Simulation summary

At the r2SCAN+rVV10 level, a surface Hf atom (bonded to 4 F and 4 O; 2.3 Å below the adsorbate-free surface's top heavy atom) beside intact adsorbed N2H4 on fluorinated m-HfO2(-111) at a coverage of 18.3 F atoms nm⁻² (coverage 0.76 per nm²) (remark: the surface is metastable, as it has a lower form; a bond of the surface opens) shows a shortest Hf–F bond length of 1.94 angstrom, a longest Hf–F bond of 2.25 angstrom, a shortest Hf–O bond length of 2.06 angstrom and a longest Hf–O bond of 2.31 angstrom.